{"formula": "rhombohedral Ca3Ge9B36C", "sg": "R3m", "xc": "r²SCAN", "hydrostatic piezoelectric coefficient [pC/N]": 0.0, "least principal strain coefficient in a field along the polar axis [pC/N]": 0.0, "largest piezoelectric shear coefficient [pC/N]": 0.0, "largest coupling of a shear thickness vibration [%]": 0.0}